First-principles data

| Formula | Symmetry | System | Method | Remark | Defect formation energy [eV] |
|---|---|---|---|---|---|
| Sn2PtS4Se2 | P-3m1 | neutral Pt vacancy, 36-atom cell, from the pure elements | rev-vdW-DF2 | - | 3.69 |
| Al4Ni3Co | Im-3m, cubic | neutral nickel on the aluminum site, 32-atom supercell, referenced to the pure elements | r²SCAN | doubtful: it includes the strain energy of another functional's geometry | 1.20 |
| Al5CoMoTi | P4/mmm, tetragonal | neutral cobalt on the aluminum site (next to 8 Al and 4 Mo), 32-atom supercell, referenced to the pure elements | PET-OMat-S (machine-learned potential) | - | 1.07 |
| Al2NP | R3m | neutral O interstitial, under -1.5% of biaxial strain in the (0001) plane (on the ordered crystal's own axes), 28-atom cell, from the pure elements | SevenNet-0 (machine-learned potential) | - | -2.31 |
| In5Mg | P-62m, hexagonal | neutral magnesium on the indium site (next to 10 In and 2 Mg), in the indium-rich limit, using a cell of 36 atoms | r²SCAN | doubtful: it includes the strain energy of another functional's geometry | -0.13 |
| W3MoS8 | Imm2, orthorhombic | neutral missing tungsten atom (site 2 of 2), 24-atom supercell, referenced to the pure elements | vdW-DF-cx | doubtful: it includes the strain energy of another functional's geometry | 6.03 |
| cubic Laves phase Cr2Nb | - | neutral missing niobium atom, in the niobium-rich limit, using a cell of 24 atoms | r²SCAN | - | 4.46 |
| Sb2Te3 | R-3m, rhombohedral | neutral interstitial hydrogen, in the antimony-rich limit, using a cell of 35 atoms | r2SCAN+D3(BJ) | doubtful: it includes the strain energy of another functional's geometry | 1.20 |
| Zn5MgO6 | R3, rhombohedral | neutral missing zinc atom (site 2 of 3), 24-atom supercell, referenced to the pure elements | GGA-PBEsol | - | 5.75 |
| ZnCd4MgSe6 | Cm, monoclinic | neutral native magnesium interstitial, 36-atom supercell, referenced to the pure elements | WC | doubtful: it includes the strain energy of another functional's geometry | 0.16 |
| Al2InScN4 | P2/m, monoclinic | neutral missing nitrogen atom (next to 3 Al, 1 In and 2 Sc), 32-atom supercell, referenced to the pure elements | GGA-PBE | - | 3.19 |
| Al2Na2SiGe | P4mm, tetragonal | neutral sodium on the germanium site, 24-atom supercell, referenced to the pure elements | PET-OMAD-S (machine-learned potential) | - | 2.07 |
| AlGa2In3As6 | P3m1, trigonal | neutral missing indium atom (site 3 of 3), 36-atom supercell, referenced to the pure elements | MACE-MPA-0 (machine-learned potential) | - | 2.41 |
| Cd7S5Se2 | R3m | neutral Cd vacancy (site 4 of 7), 42-atom cell, from the pure elements | PET-OMat-S (machine-learned potential) | - | 3.65 |
| GaInSSe | - | neutral missing selenium atom in a sheet, 36-atom supercell, referenced to the pure elements | GGA-PBEsol | - | 2.82 |
| PbCaF4 | R-3m, rhombohedral | neutral missing fluorine atom (next to 1 Ca, 6 F and 3 Pb), -1% biaxial strain in the (0001) plane (cubic {111}), 24-atom supercell, referenced to the pure elements | GGA-PBEsol | - | 5.07 |